formula	space group	theory	result
Tm7TiTa8C16	P-1, triclinic	r²SCAN	bulk modulus B 234 GPa
Na4USe5	I4/m	r²SCAN	density 4.77 g/cm^3; decomposition energy (negative if stable) 54 meV per atom; atomisation energy per atom 3.55 eV atom⁻¹